First-principles data

Within PBE, orthorhombic Mg6SeSTe4 (C222) is found to have an atomic volume of 31 Å^3/atom.
Within PBEsol, rhombohedral IrCo (R-3m) (+1.2% uniaxial deformation along [0001]) is found to have an a of 2.628 Å, a lattice parameter c of 12.61 Å, a ρ of 16.60 g/cm³, a nearest-neighbor distance averaged over all atoms of 2.592 Å, a minimum first-shell coordination distance d_min of Ir of 2.592 Å and a longest center-to-vertex distance in the Ir coordination polyhedron of 2.628 Å.